Simulation summary

HSE06 run on RbKMg2F6 (space group No. 225) finished: energy of formation = -3.4 eV/atom